First-principles data

Q: What does Stillinger-Weber (force field) give for a sheet of W2MoTe3SSe2?
A: The energy of mixing from W2MoS4Se2 and W2MoTe4Se2 as such sheets is 59.23 meV/atom.